## Dy3MgC [Pm-3m, No. 221]
r²SCAN+rVV10 results
Dy d partial density of states at the Fermi level: 0.49 per eV per Dy atom

## DyCu2Si2 [I4/mmm]
r²SCAN results
Dy d partial density of states at the Fermi level: 0.36 per eV per Dy atom